crystal  symmetry  system  functional  remark  result
Ca and Hf co-doped wurtzite AlN (8.33% and 8.33% of cation sites, respectively)  -  stress-free, one quasi-random Al40Ca4Hf4N48 cell, uniform polarization reversal through the layered hexagonal structure  GGA-PBEsol  the same calculation in r2SCAN+rVV10 missed its lab check; real films switch at far lower fields  intrinsic coercive field from the path's steepest slope (forward) 19.9 MV/cm; intrinsic coercive field from the path's steepest slope (backward) 18.0 MV/cm
clean β-Si3N4(0001) slab  -  surface N atom (bonded to 2 Si, and to Hf of the adsorbate; 0.3 Å below the adsorbate-free surface's top heavy atom) beside the adsorbed product of the step Hf(NEtMe)4 → Hf(NEtMe)3* + NEtMe*, coverage 0.67 per nm²  r²SCAN ΔSCF on r²SCAN+rVV10 geometries  its lab check passed, but had no case like this; the surface is metastable, as it has a lower form; the product may have lower forms  core-level N 1s binding energy (from the vacuum level of the adsorbate-free surface, calibrated to one measured line) 402.93 eV; core-level N 1s binding-energy shift (relative to the substrate's own line) 0.29 eV; initial-state part of the N 1s shift (relative to the substrate's own line) 0.63 eV; final-state (screening) part of the N 1s shift (relative to the substrate's own line) -0.34 eV
methyl-functionalized amorphous SiO2 (model of SiOCH) with 2.8 Si-CH3/nm² and 1.4 OH/nm²  -  reaction [C4H12NSi]* + Ru(C6H6)(chd) → [C4H12NSi]Ru(C6H6)* + chd (Ru(C6H6)(chd) = (benzene)(1,3-cyclohexadiene)ruthenium) at a full inhibitor layer of bis(dimethylamino)dimethylsilane (bound by SiMe2(NMe2)2 + H* → SiC4H12N* + C2H7N; 0.7 per nm²), 1.45 nm² cell, gas at 10 Pa  transition-state theory on rev-vdW-DF2//r²SCAN+rVV10  not checked against measurements; from a constrained structure, not a true saddle; one patch of a glass that a learned potential made; the products lie above the transition state; the slab may have a lower form; with estimated vibrations  log10 of the rate constant of the reaction from the adsorbed state in s⁻¹ (250 °C) -11.0
amorphous Al2O3 with a surface OH density of 7.2 nm⁻²  -  surface Al atom (bonded to 6 O; 3.5 Å below the adsorbate-free surface's top heavy atom) beside intact adsorbed CH2, coverage 0.90 per nm²  r²SCAN ΔSCF on r²SCAN+rVV10 geometries  one small patch, and a learned potential made the glass; the surface is metastable, as it has a lower form; its calibration, in a metal, may not carry over; at best metastable, as a reacted form is lower; a bond of the surface opens  core-level Al 2p3/2 binding energy (from the vacuum level of the adsorbate-free surface, calibrated to one measured line) 79.18 eV
Al-covered W(110) surface (atomic Al adlayer)  -  1.14 nm² cell  optB88-vdW//rev-vdW-DF2  not checked against measurements  mean formation energy per adsorbate (0.9 per nm², against Al(s)) -0.65 eV; mean formation energy per adsorbate (8.8 per nm², against Al(s)) -0.97 eV; mean formation energy per adsorbate (10.5 per nm², against Al(s)) -0.97 eV; mean formation energy per adsorbate (12.3 per nm², against Al(s)) -0.90 eV; mean formation energy per adsorbate (14.1 per nm², against Al(s)) -0.86 eV
a-In–Ga–Zn–O with cation ratio In:Ga:Zn = 4:1:1  -  O atom (neighbours Zn at 2.00 Å (which has 4 O), In at 2.11 Å (5 O), In at 2.36 Å (5 O), In at 2.41 Å (5 O)), defect-free, quenched sample 3, 1 eV broadening, energy scale calibrated to ZnO's measured peak  r²SCAN with a full core hole  not checked against measurements; a learned potential made the glass  peak cross-section of the O K-edge absorption (1st of 2 peaks) 1.25 Mb; peak cross-section of the O K-edge absorption (2nd of 2 peaks) 0.75 Mb
an extra Mo atom in amorphous Nb2O5  -  charge +6, mean over cells' lowest sites  r²SCAN  this method missed its lab check; a learned potential made the glass  distance from Mo to its nearest atom 1.69 Å
the gas-phase dissociative ionization e⁻ + SiCl2(OMe2) → SiCl(OMe2)⁺ + Cl + 2 e⁻  -  -  B2GP-PLYP-D3(BJ)//ωB97X-D3(BJ)  not checked against measurements  thermochemical threshold energy at 0 K 10.17 eV
clean Ru(0001) compared with amorphous SiO2 with an OH density of 4.1 nm⁻²  -  initial uptake of (2,4-dimethylpentadienyl)(ethylcyclopentadienyl)ruthenium after the inhibitor aniline (100 Pa; a full layer wherever it stays), precursor at 10 Pa  transition-state theory on r²SCAN+rVV10 (no better than guessing on published processes)  this method missed its lab check on sticking probabilities; first steps on ideal surfaces, not a film's selectivity; one patch of a glass that a learned potential made; the slab has a lower form; this approach missed its lab check on selectivity; uptake on Ru(0001) may be too high; uptake on SiO2 is rough  log10 of the uptake rate on Ru(0001) over that on SiO2 (250 °C) 7.1; log10 of the uptake rate on Ru(0001) over that on SiO2 (350 °C) 5.8
the gas-phase reaction SiF3(NMe2) → SiHF3 + MeN=CH2  -  -  transition-state theory on ωB97M-V//PBE0-D3(BJ)  not checked against measurements  log10 of the high-pressure rate constant in s⁻¹ (200 °C) -23.0; log10 of the high-pressure rate constant in s⁻¹ (300 °C) -16.7; log10 of the high-pressure rate constant in s⁻¹ (400 °C) -12.3
4H-silicon carbide  P63mc  complex formed by substitutional nitrogen on the carbon site and nitrogen in an interstitial position (N_C–N_i), 4H polytype, charge 0, Cs symmetry, local vibrational mode: the 3rd highest of 5  r²SCAN  -  share of the mode's kinetic energy (on one of the defect's two N) 0.74; share of the mode's kinetic energy (on a Si 1.71 Å from the defect's N, the higher in share of 2 such) 0.10; share of the mode's kinetic energy (on a Si 1.71 Å from the defect's N, the lower in share of 2 such) 0.10; angle of the motion from the c axis (for one of the defect's two N) 90 degrees
gaseous IrH(CO)3  -  name: tricarbonylhydridoiridium  binary-encounter-Bethe (BEB) theory on Hartree-Fock orbitals with an ωB97M-V threshold  not checked against measurements; Hartree-Fock's electronic state may differ from DFT's  total electron-impact ionization cross section at 10 eV 0.225 Å²; total electron-impact ionization cross section at 12 eV 0.711 Å²; total electron-impact ionization cross section at 15 eV 2.03 Å²; total electron-impact ionization cross section at 20 eV 4.17 Å²; total electron-impact ionization cross section at 30 eV 8.36 Å²; total electron-impact ionization cross section at 50 eV 12.2 Å²
monoclinic HfO2(010) between TiN(001) electrodes with 3.7 more O per nm²  -  Hf atom (bonded to 5 O at 1.94 to 2.14 Å; 2.0 Å from the defect's centre; 3.2 Å into the monoclinic HfO2(010) from the electrode's outer plane) at an O vacancy (2.0 Å into the monoclinic HfO2(010) from the electrode's outer plane) in a stack  PBEsol ΔSCF on r²SCAN geometries  atoms' shifts narrowly missed their lab check; one small model of the interface; includes a wider rearrangement of the stack; atoms move off their sites; the defect has rebonded away from its first site; the oxide's binding energies are probably too high  difference of the Hf 4f binding energy from that of gaseous HfF4 (the solid's counted from the Fermi level, and the gas's from the vacuum level) -8.59 eV
antimony cluster containing 5 atoms, supported on ruthenium(0001)  -  lowest flat-lying form  r²SCAN+rVV10  -  shortest Sb-Sb distance within the cluster 3.14 Å; shortest distance to a surface Ru atom 2.60 Å; net Bader charge on the cluster 0.93 e; net Hirshfeld spin moment on the cluster 0.0 μB; adhesion energy against the free cluster frozen in this shape (positive if bound) 18.54 eV
m-HfO2(-111) fluorinated to 18.3 F per nm²  -  reaction HfBr3* + F* + HBr(g) → HfBr4* + HF(g) at a top Hf atom (originally bonded to already come out onto the surface, 6.3 Å from its site, and has 6 F), in a rebuilt form of the surface, 1.31 nm² cell  RPBE//r²SCAN+rVV10  not checked against measurements; a state may be metastable; the surface has many rebuilt forms, and lower ones may exist; the surface is metastable, as it has a lower form  reaction energy of the ligand's uptake 0.67 eV
gas-phase ion-pair formation e⁻ + PGMEA → CH3OCH2CHCH3⁺ (rearranged) + OAc⁻ + e⁻  -  parent molecule: 1-methoxy-2-propyl acetate  B2GP-PLYP-D3(BJ)//ωB97X-D3(BJ)  not checked against measurements  thermochemical threshold energy at 0 K 6.50 eV
(Mg, Ta) co-doped layered hexagonal AlN with 25% Mg and 12.5% Ta on the cation sites, layers held flat  -  clamped to the wurtzite phase's (0001) plane at 0% biaxial strain, one quasi-random Al30Mg12Ta6N48 cell  GGA-PBEsol  not checked against measurements  energy relative to the wurtzite film 195.8 meV per formula unit
monoclinic hafnia  -  technetium-on-hafnium substitution, overall spin moment 2 μB when the defect charge is +1, 3 μB when it is 0  HSE  such barriers missed their lab check, and real ones can be far lower  Marcus capture barrier (electron capture at charge +1) 0.94 eV
wurtzite GaN containing 8.33 at.% scandium relative to total cations  -  (0001) film at 0% biaxial strain, one quasi-random Ga44Sc4N48 cell, single domain  GGA-PBEsol  not checked against measurements  elastic constant C11 320 GPa; elastic constant C12 130 GPa; elastic constant C13 103 GPa; elastic constant C33 335 GPa; elastic constant C44 85 GPa
elementary step cyclo[C(CH)CHCHCHCH]* + O* -> cyclo[C(C)CHCHCHCH]* + OH* on the Ir(211) surface  -  -  harmonic transition-state theory on optB88-vdW//rev-vdW-DF2  the same calculation in rev-vdW-DF2 missed its lab check on barriers  log10 of the forward rate constant in s⁻¹ (200 °C, per site at unit coverages) -1.1; log10 of the forward rate constant in s⁻¹ (300 °C, per site at unit coverages) 1.5; log10 of the forward rate constant in s⁻¹ (400 °C, per site at unit coverages) 3.3; log10 of the backward rate constant in s⁻¹ (300 °C, per site at unit coverages) -0.1
antipolar Pbca-Hf0.5Zr0.5O2 with 6.25% of the host cations replaced by germanium  -  clamped to the polar phase's (111) plane at +2% biaxial strain, in its own lowest orientation, one quasi-random Hf15Zr15Ge2O64 cell  r²SCAN+rVV10  -  volume per cation site 33.81 Å³; mean in-plane stress (positive if tensile) 7.6 GPa
bare Cu(111) versus α-cristobalite SiO2(101) with 4.9 single silanols per nm²  -  initial uptake of HfCl4 with no inhibitor, precursor at 10 Pa  transition-state theory on rev-vdW-DF2//r²SCAN+rVV10 (no better than guessing on published processes)  this method missed its lab check on sticking probabilities; first steps on ideal surfaces, not a film's selectivity; the limits are for a further step that takes 1 s or no time; this approach missed its lab check on selectivity; uptake on hydroxylated cristobalite may be too high  lower limit of log10 of the uptake rate on Cu(111) over that on hydroxylated cristobalite (150 °C) -8.8; lower limit of log10 of the uptake rate on Cu(111) over that on hydroxylated cristobalite (250 °C) -10.2; lower limit of log10 of the uptake rate on Cu(111) over that on hydroxylated cristobalite (350 °C) -10.9; upper limit of log10 of the uptake rate on Cu(111) over that on hydroxylated cristobalite (150 °C) 0.0; upper limit of log10 of the uptake rate on Cu(111) over that on hydroxylated cristobalite (250 °C) 0.0; upper limit of log10 of the uptake rate on Cu(111) over that on hydroxylated cristobalite (350 °C) 0.1
amorphous InGaZnO4 (cooled at 270 K/ps)  -  In atom (bonded to 6 O; 3.97 Å from the defect) at an O vacancy (charge 0; the missing O was bonded to 1 In, 1 Ga and 2 Zn; nearest metals Zn at 1.7 Å, Zn at 1.7 Å, Ga at 1.7 Å, In at 2.4 Å and In at 3.4 Å)  HSE06 on r²SCAN geometries  such values missed their lab check, which had only other elements; a learned potential made the glass; includes a lasting rearrangement of the glass  quadrupole coupling C_Q of ¹¹⁵In -152 MHz
gaseous SnCl3(acac)  -  name: (acetylacetonato)trichlorotin  ωB97M-V//ωB97X-D3(BJ)  not checked against measurements  vertical ionization energy 9.65 eV; adiabatic ionization energy 8.94 eV; vertical electron affinity 0.84 eV; adiabatic electron affinity 1.99 eV; anion vertical detachment energy 3.32 eV